1. monoclinic Sr2ScNbO6 (space group No. 12): r2SCAN meta-GGA electron density-of-states effective mass 1.5 m₀, effective density of states for electrons at T = 300 K 4.5e+19 cm⁻³, energy separation to the next conduction band 0.04 eV, hole effective mass 2.3 m₀, hole DOS mass mdh 5.3 m₀, valence-band effective DOS at 300 K 3e+20 cm⁻³
2. cubic CaLaCuSn (space group No. 216): r2SCAN meta-GGA interband imaginary permittivity ε″ at 0.5 eV 40, interband imaginary permittivity ε″ at 0.75 eV 18, interband imaginary permittivity ε″ at 1 eV 15, interband imaginary permittivity ε″ at 1.25 eV 24, interband imaginary permittivity ε″ at 1.5 eV 21, interband imaginary permittivity ε″ at 2 eV 18
3. orthorhombic Sr2Ag3 (space group No. 71): r2SCAN meta-GGA second-order elastic constant C11 65.1 GPa, second-order elastic constant C12 47.3 GPa, second-order elastic constant C13 22.0 GPa, second-order elastic constant C22 47.7 GPa, second-order elastic constant C23 30.0 GPa, second-order elastic constant C33 60.6 GPa
4. hexagonal Co3Ni (space group No. 194): r2SCAN meta-GGA reflectance at 450 nm 68 %, reflectance at 550 nm 71 %, reflectance at 633 nm 70 %, reflectance at 650 nm 69 %
5. Ta7Cr6 (space group R-3m): r2SCAN meta-GGA shortest Cr–Cr distance 2.42 angstrom, shortest Ta–Cr distance 2.59 angstrom, shortest Ta–Ta distance 2.62 angstrom
6. tetragonal BeZnSi2P4 (space group No. 82): r2SCAN meta-GGA energy separation between the two highest valence bands 0.00 eV
7. Ta4AlGe (space group I422): r2SCAN meta-GGA incompressibility 204 GPa
8. orthorhombic K8Sb2Te (space group No. 71): HSE06 hybrid DFT computed minimum direct energy gap 1.22 eV, computed band gap with SOC 1.08 eV, computed direct band gap with SOC 1.13 eV
9. orthorhombic cesium tetrabromozincate (Cs2ZnBr4) (space group No. 62): r2SCAN+rVV10 pressure derivative of the band gap 44.9 meV/GPa, computed dE_g/d ln V -0.65 eV, computed dE_g^dir/d ln V -0.65 eV, bulk modulus 14.6 GPa
10. tetragonal Ag2ZnSn (space group No. 123), 119Sn Mössbauer spectroscopy: r2SCAN meta-GGA δ(Sn) relative to CaSnO3 or SnO2 2.22 mm/s
11. TiTaMnRu (space group F-43m): r2SCAN meta-GGA shortest Ta–Mn distance 2.65 angstrom, shortest Ti–Mn distance 2.65 angstrom, shortest Ti–Ru distance 2.65 angstrom
12. monoclinic PaHI6 (space group No. 12): r2SCAN+rVV10 computed direct band gap with SOC 1.14 eV
13. rhombohedral Sc4RhPd2In (space group No. 166): r2SCAN meta-GGA shear modulus 33.3 GPa, Young's modulus E 90.9 GPa, ν 0.36, mass density 6.79 g/cm3, bulk modulus 111 GPa, universal anisotropy 0.33
14. orthorhombic ZrTiPt (space group No. 74): r2SCAN meta-GGA logarithmic volume derivative of the magnetic moment 2.43, bulk modulus 169 GPa
15. monoclinic Y3Cu2In4 (space group No. 12): r2SCAN meta-GGA λ at the reflectance dip 460 nm, reflectivity at the dip 44 %
16. tetragonal Nb2Ru5SnB2 (space group No. 127): r2SCAN meta-GGA reflectance at 450 nm 53 %, reflectance at 550 nm 56 %, reflectance at 633 nm 55 %, reflectance at 650 nm 55 %